First-principles data

## bare Co(0001) slab, surface Co atom (bonded to 9 Co, and to Ge of the adsorbate; level with the adsorbate-free surface's top heavy atom; one of 2 alike) beside reacted GeCl4 (split into Ge (on Co) and 4 × Cl (on Co)), coverage 1.19 per nm²
RPBE ΔSCF on r2SCAN+rVV10 geometries results
remark: its lab check passed, but had no case like this; its calibration, in a metal, may not carry over; other products may be lower; about the mean of a spin-split line
BE(Co 2p3/2) relative to the Fermi edge with single-line experimental calibration: 778.18 eV